Calculations on the Y–Mg complex (YAl–MgAl) in wurtzite aluminum nitride (charge +1, spin 1, about C1 symmetry, nucleus: Al with 4 N at 1.86 to 1.90 Å, 3.31 Å from the atom with the most spin) with r2SCAN on HSE06 geometries (remark: the isotropic part lacks core polarization) yield an a$_{iso}$(²⁷Al) of -13.0 MHz and a ²⁷Al dipolar hyperfine coupling b (A$_{∥}$ = a$_{iso}$ + 2b) of 0.35 MHz.